An In atom (neighbours O at 2.02, 2.09, 2.11, 2.17 and 2.22 Å; nearest metal Zn at 3.04 Å; 4.54 Å from the defect) at interstitial H (charge 0; as H on metal; nearest metals Zn at 1.7 Å, Zn at 1.9 Å, In at 2.7 Å, Ga at 2.9 Å and Ga at 3.1 Å) in amorphous InGaZnO4 generated with a cooling rate of 270 K/ps was studied in HSE06 on r2SCAN geometries (remark: a learned potential made the glass; the structure isn't a minimum in HSE06; this method's Ga and In couplings were 30 to 70% too small in two measured radicals; the isotropic part lacks core polarization; this form is never the stable one in HSE06), where its ¹¹⁵In isotropic hyperfine coupling constant equals -30.0 MHz, its A_min(¹¹⁵In) (hyperfine principal value of smallest magnitude) equals -28.0 MHz, its principal value of A(¹¹⁵In) with the second-largest magnitude equals -30.7 MHz and its largest-magnitude eigenvalue of the In-115 hyperfine matrix equals -31.4 MHz.